Calculated properties

PET-OMat-S (machine-learned potential) gives tetragonal Pd3Na [I4/mmm] ((001) in-plane biaxial strain of +3%) a ΔE vs. the undeformed cell of 7.895 meV/atom and a mean biaxial stress (tension positive) of 2.402 GPa.